First-principles data

[HSE06] LiBaCoH6 [P312]: calculated electronic band gap = 3.33 eV
[r2SCAN] ZrVAs [I4/mmm]: calculated electronic band gap = 0.00 eV